Calculated properties

formula; case; functional; remark; net growth per cycle (GPC) of Ni at 400 °C [atoms/nm²]
thermal ALD of Ni on Ni(111) from NiCl2, then (CH3)2NNH2; doses: 10 Pa for 2 s then 100 Pa for 10 s, with 5 s purges; a mean-field microkinetic model on optB88-vdW//rev-vdW-DF2 (worse than guessing on published processes); "this model missed its lab check; growth may be false or begin too cold, as the functionals may put it too far downhill; unlimited, CVD-like growth from an endless supply of gas, with solid C favoured"; 2.8